| crystal | space group | system | functional | remark | result |
|---|---|---|---|---|---|
| Ga$_{2}$Hg$_{2}$S$_{3}$Se | Cm, monoclinic | - | r²SCAN+rVV10 | - | mean Hg-site bond distance (CN = 4) 2.588 Å |
| Sc$_{2}$GeTe | P6$_{3}$/mmc, hexagonal | +2.4% [11$\bar{2}$0] uniaxial strain | MACE-MPA-0 (machine-learned potential) | without LO-TO splitting | highest optical phonon frequency at Γ 244 cm^-1 |
| RuTiW$_{4}$Ta$_{4}$ | P$\bar{1}$, triclinic | - | r2SCAN | - | average volume per atom 16.4 Å³/atom |
| SnThK$_{2}$Se$_{3}$S | Pm, monoclinic | - | r²SCAN+D3(BJ)-ATM | - | average ε$_{∞}$ 5.928; isotropically averaged refractive index n(λ → ∞) 2.435 |
| trigonal Se | P3121 | +3% uniaxial strain along [0001] | r²SCAN+D3(BJ) | - | energy difference ΔE with respect to the unstrained lattice 4.638 meV/atom; axial stress under uniaxial loading (tensile positive) 1.877 GPa |
| Al$_{4}$HgSb$_{4}$S | R3m, rhombohedral | - | PBEsol | without LO-TO splitting | highest optical phonon frequency at Γ 435 cm^-1 |
| Al$_{3}$Sr$_{2}$Ge | R$\bar{3}$m, rhombohedral | with the lattice vectors of Sr$_{2}$Al$_{3}$Sn | r2SCAN | - | near-Fermi-level density of states (DOS, window half-width ≈ 0.2 eV) 0.420 states/eV per atom; ħω_p (directional average) 4.620 eV; ħω_p,ab 4.740 eV; c-axis unscreened plasma energy 4.368 eV; mean ρ$_{0}$ × λ over crystal directions 16.40 10⁻¹⁶ Ω m²; in-plane ρλ product 15.95 10⁻¹⁶ Ω m² |
| TiCr2 | Fd-3m | -0.5% uniaxial strain along [111] | PET-OMat-S (machine-learned potential) | - | energy difference ΔE with respect to the unstrained lattice 0.201 meV/atom; axial stress under uniaxial loading (tensile positive) -0.933 GPa |
| Ba2Fe2OS2F2 | I4/mmm | - | optB88-vdW | - | near-Fermi-level density of states (DOS, window half-width ≈ 0.2 eV) 0.395 states/eV per atom; spin polarization around the Fermi energy -60.26 %; maximum atom-resolved spin moment 3.412 μB |
| Li4OBrI | I4mm | - | HSE06 | - | average volume per atom 17.1 Å³/atom |
| TiCu2Al | Fm-3m | - | r2SCAN | - | softest optical mode frequency at q = 0 (negative if unstable) 144.4 cm^-1 |
| AlRuMo$_{2}$ | Immm, orthorhombic | - | MACE-MPA-0 (machine-learned potential) | - | formation energy per atom -0.29 eV/atom |